rev-vdW-DF2//r²SCAN+rVV10 run on N₂O on the OH/H-terminated Si₀.₅Ge₀.₅(100) surface (OH on each dimer's Si, H on its Ge, on alternate sides of the row), coverage 0.82 per nm², intact (remark: not checked against measurements; one random arrangement of the alloy; at best metastable, as a reacted form is lower in r2SCAN+rVV10) finished: E_slab+ads − E_slab − E_ads,free = -0.24 eV
HSE06-D3//r²SCAN+rVV10 run on AlMe2Cl adsorbed on amorphous SiO2 with 4.1 F per nm², coverage 0.69 per nm², intact (remark: not checked against measurements; one small patch, and a learned potential made the glass; counts from the monomer, though the vapour can be largely dimers; the surface is metastable, as it has a lower form; at best metastable, as a reacted form is lower in r2SCAN+rVV10) finished: E_slab+ads − E_slab − E_ads,free = -0.73 eV
r²SCAN+rVV10//rev-vdW-DF2 run on SiF₂/MoSi₂(10-11) (hexagonal phase, Si termination) (remark: the same calculation in rev-vdW-DF2 missed its lab check) finished: chemisorption or physisorption energy (negative if bound) = -2.57 eV, formation energy relative to HF(g), SiH₄(g) and H₂(g) = -3.43 eV
rev-vdW-DF2 run on TaBr3 adsorbed on N-terminated ε-TaN(10-11) (remark: this method missed its lab check) finished: chemisorption or physisorption energy (negative if bound) = -6.07 eV, ΔEf (vs. Ta(s), HBr(g), H₂(g)) = -5.92 eV
RPBE-D3//r²SCAN+rVV10 run on H on F-saturated Si(100)-2×1 (one F per dimer atom), coverage 0.85 per nm² (remark: not checked against measurements; a bond of the surface opens) finished: E_slab+ads − E_slab − E_ads,free = -1.39 eV, E(adsorbate/surface) − E(surface) − ½E(H₂) = 0.90 eV
RPBE-D3//r²SCAN+rVV10 run on atomic Br adsorbed on hydroxylated anatase TiO2(001), with 4.7 terminal OH per nm², coverage 0.78 per nm² (remark: not checked against measurements; the real surface's reconstruction is left out) finished: E_slab+ads − E_slab − E_ads,free = -0.50 eV, E(adsorbate/surface) − E(surface) − ½E(Br₂) = 0.62 eV
vdW-DF2 run on HCOOH adsorbed on Ru(0001), with a full layer of H in fcc hollows, coverage 0.99 per nm², intact (remark: not checked against measurements) finished: E_slab+ads − E_slab − E_ads,free = -0.23 eV
RPBE//rev-vdW-DF2 run on Si-terminated C49-TiSi₂(021) slab (cell edges a < c < b) with adsorbed SiBr₃CH₃ (remark: the same calculation in rev-vdW-DF2 missed its lab check) finished: chemisorption or physisorption energy (negative if bound) = 0.20 eV, formation energy ΔEf with respect to gaseous CH₄, SiH₄, HBr and H₂ = -1.66 eV
r²SCAN+rVV10 run on ZrCl₄ adsorbate on the Ti-terminated face of bare TiN(111), coverage 1.08 per nm², intact (remark: this method missed its lab check; partly dissociated, with a bond stretched by over 18%; may include a change of the slab's magnetic state; the slab's magnetism is unchecked; the slab's magnetism is probably much exaggerated; at best metastable, as a reacted form is lower in r2SCAN+rVV10) finished: E_slab+ads − E_slab − E_ads,free = -4.88 eV
r²SCAN+rVV10 run on SiH3(NMe2) adsorbed on aminated monoclinic HfO2(001), with 3.8 bridging NH2 and 3.8 bridging OH per nm², coverage 0.95 per nm², intact (remark: not checked against measurements; the surface is metastable, as it has a lower form) finished: E_slab+ads − E_slab − E_ads,free = -0.59 eV
ωB97M-V//r²SCAN+rVV10 run on iPrOH adsorbed on hydroxylated rutile SnO2(110), with 4.7 terminal OH and 4.7 bridging OH per nm², coverage 0.78 per nm², intact (remark: not checked against measurements; depends on the slab's thickness) finished: E_slab+ads − E_slab − E_ads,free = -0.76 eV
HSE06-D3//r²SCAN+rVV10 run on CH₂F₂ adsorbate on a bare m-ZrO₂(-111) slab, coverage 0.75 per nm², intact (remark: not checked against measurements) finished: E_slab+ads − E_slab − E_ads,free = -0.68 eV
optB88-vdW//rev-vdW-DF2 run on Co(acac)3 adsorbed on Al/Co-terminated CoAl(110), acac: acetylacetonate (remark: the same calculation in rev-vdW-DF2 missed its lab check) finished: chemisorption or physisorption energy (negative if bound) = -2.21 eV, ΔE_form (ref. Co(s), CH₄(g), H₂O(g), H₂(g)) = 13.10 eV
optB88-vdW//rev-vdW-DF2 run on NH₃ adsorbed on Rh(111) already carrying 4.0 Cl adatoms per square nanometre, 1.01 nm² cell (remark: the same calculation in rev-vdW-DF2 missed its lab check on clean surfaces) finished: chemisorption or physisorption energy (negative if bound) = -1.18 eV, shift in adsorption energy vs. the clean surface (positive if weaker) = -0.05 eV
r²SCAN+rVV10//rev-vdW-DF2 run on CH₃NH₂ adsorbed on the NiSi (010) facet terminated by nickel and silicon (b axis shortest, c axis longest) (remark: the same calculation in rev-vdW-DF2 missed its lab check) finished: chemisorption or physisorption energy (negative if bound) = -1.64 eV, formation energy relative to CH₄(g), NH₃(g) and H₂(g) = -0.49 eV
ωB97M-V//r²SCAN+rVV10 run on SiF3 adsorbed on hydroxylated α-Al2O3(0001), with 15.3 bridging OH per nm², coverage 0.73 per nm², intact (remark: not checked against measurements) finished: E_slab+ads − E_slab − E_ads,free = -0.91 eV